Crystal, Symmetry, System, Method, Result
cubic zinc dioxide, -, -1.5% equibiaxial strain in (001), GGA-PBEsol, lowest zone-center optical phonon frequency (negative if imaginary) 120.6 1/cm; mean electronic dielectric constant ε_∞ 4.229; static refractive index n(0) averaged over directions 2.057
Fe2Co, P-3m1, +3% equibiaxial strain in (0001), PBEsol+DMFT, largest local d moment surviving at long times in the paramagnet 2.370 Bohr magnetons; maximum equal-time d-shell moment 2.656 Bohr magnetons